First-principles data

Task: estimate the ωB97M-V//ωB97X-D3(BJ) result for the gas-phase reaction SiCl(CH3)3 + Si(CH3)(OSiH3)3 → Si(CH3)4 + SiCl(OSiH3)3 (second reactant: a molecular model of a methyl; surface modeled: a low-k organosilicate) (remark: not checked against measurements).
Answer: ΔrG(100 °C, 1 bar) 22.8 kJ mol⁻¹, ΔrG(200 °C, 1 bar) 23.5 kJ mol⁻¹, ΔrG(300 °C, 1 bar) 24.4 kJ mol⁻¹ and ΔrG(400 °C, 1 bar) 25.3 kJ mol⁻¹